| Crystal | System | Method | Remark | Result |
|---|---|---|---|---|
| decomposition IrF* ⟶ Ir* + F* over Al/Ir-terminated IrAl(110) | - | rev-vdW-DF2 | - | Ir-F distance in the transition state (breaking bond) 2.53 Å; magnitude of the transition state's imaginary frequency (rigid slab) 96 cm-1; net Bader charge on the adsorbate in the transition state -1.58 e; zero-point correction to the forward barrier -0.02 eV |
| the reaction IrF* → Ir* + F* on Ir(211) precovered with 16.4 B per nm² | 1.09 nm² cell | rev-vdW-DF2 | the saddle has no imaginary mode on a rigid slab; the surface itself rearranges | Ir-F distance in the transition state (breaking bond) 2.45 Å; net Bader charge on the adsorbate in the transition state -1.22 e; zero-point correction to the forward barrier 0.01 eV |